Computed values

## Ga2In4P3As3 (P-4m2), neutral indium-on-arsenic antisite (next to 4 Ga), 24-atom simulation cell
r2SCAN results
remark: doubtful
net spin moment of the cell: 0.224 μB
largest spin moment on one atom: 0.038 μB

## D024 Pt3Ti (P63/mmc), substitutional scandium on the platinum site (site 1 of 2), 1 out of 24
OFR2 results
density of states within about 0.4 eV of the Fermi level: 0.577 states/eV per atom

## Ga3B3NAs5 (P2), neutral vacant boron site (next to 4 As), 24-atom supercell, elemental reference states
r2SCAN results
remark: doubtful
formation energy: 0.3 eV

## CoTiSi4 (R-3m), (11-20) surface, thickness t = 7.2 Å
LDA results
density of states within about 0.2 eV of the Fermi level: 0.658 states/eV per atom

## TiRb2Br4I2 (C2/m), (010) surface, thickness t = 7.5 Å
HSE06 results
computed smallest direct gap: 2.505 eV

## AgPdZr (P4/nmm), substitutional niobium on the zirconium site, 1 out of 8
r2SCAN results
lattice constant a: 3.385 Å
lattice constant c: 9.445 Å
mean distance from the doped site to its 14 nearest neighbours: 3.083 Å
change in volume per atom: -1.045 %

## ScFrSe2 (P63/mmc), (11-20) surface, thickness t = 4.0 Å
N12-SX results
computed band gap: 3.4 eV

## BiSc4Se2 (P21/m), substitutional antimony on the bismuth site, 1 out of 4
HISS results
density of states within about 0.4 eV of the Fermi level: 0.428 states/eV per atom

## Y4LaSe5 (R-3m), (11-20) surface, thickness t = 4.0 Å
r2SCAN results
work function: 2.9 eV

## MnZr5Sb2 (I4/mcm), (101) surface, thickness t = 12.2 Å
r2SCAN results
remark: doubtful: it includes the strain energy of another functional's geometry
surface energy: 1.7 J/m²

## MnK2I5 (I4mm)
TM results
hole mass (harmonic mean over directions): 1.027 m_e
largest spin moment on one atom: 3.876 μB

## Al8Ir2V (Immm), (001) surface, thickness t = 11.1 Å
r2SCAN+SOC results
surface energy: 2.1 J/m²

## hafnium mononitride (P63/mmc), neutral nitrogen self-interstitial, 36-atom simulation cell
r2SCAN results
largest shift of a host atom: 0.663 Å

## Ga4NiTi5 (P4/mmm), (110) surface, thickness t = 3.9 Å
HSE06 results
remark: doubtful: it includes the strain energy of another functional's geometry
surface energy: 1.5 J/m²

## BaZnIn (C2/m), neutral Ba vacancy, 24-atom cell, from the pure elements
HSE06 results
remark: doubtful: it includes the strain energy of another functional's geometry
formation energy: 2.1 eV

## CuRaB2O5 (C2), substitutional gold on the copper site, 1 out of 6
GAM results
remark: doubtful: the moment doesn't fit the electron count, so bands are partly filled on this k-mesh
net spin moment of the cell: 4.933 μB
largest spin moment on one atom: 0.546 μB

## Ta2W2S3Se5 (Pm)
r2SCAN+D3(BJ) results
density of states within about 0.4 eV of the Fermi level: 0.359 states/eV per atom

## Cd2Ag4SiGeS8 (Pm)
r2SCAN results
volume: 23 Å³ per atom

## Au5Pt5Ba2 (Pmmm)
rev-vdW-DF2 results
formation energy: -0.5 eV per atom

## Pb2BaS3 (P-3m1), neutral lead-on-sulfur antisite (next to 6 Pb), 24-atom supercell, elemental reference states
AM05 results
remark: doubtful: it includes the strain energy of another functional's geometry
formation energy: 3.5 eV

## La2GaAl5 (Amm2), (010) surface, 6.6 Å film
PBEsol results
surface energy: 1.3 J/m²

## ZnPd3La2Ge4 (C222), substitutional indium on the germanium site (site 2 of 3), 1 out of 12
r2SCAN results
substitution energy: 0.2 eV

## AuMgRbTe2 (Cmme)
BLYP+D3(BJ) results
remark: doubtful
hole mass (harmonic mean over directions): 0.664 m_e

## vanadium aluminum carbide MAX phase (P63/mmc), substitutional silicon on the carbon site, 1 out of 8
PBEsol results
substitution energy: 4.1 eV